{"compound": "gamma-titanium monoaluminide", "method": "DFT (PBEsol)", "room-temperature resistivity [micro-ohm cm]": 19.8, "measured": "TiAl (phase not stated): resistivity 48.5 μΩ cm (fused sample)"}